Formula & Space group & Case & Theory & Volume [A^3/atom] \\
\hline
AlGaN (88.3% Al) & P6$_{3}$mc, #186 & random-alloy phase & r2SCAN meta-GGA & 10.5 \\